According to DFT (PBE), a bismuth atom occupying a tantalum lattice site (BiTa) (next to 6 C) in TaMoCN (P3m1, No. 156) (substituted fraction x = 1/8) has a ΔE_sub of 7.0 eV.

At the DFT (PBE) level, a selenium atom occupying a bismuth lattice site (SeBi) (next to 2 La, 7 Li and 1 Y) in Li6LaYBi4 (P2/m, No. 10) (substituted fraction x = 1/8) shows a ΔE_sub of -1.2 eV.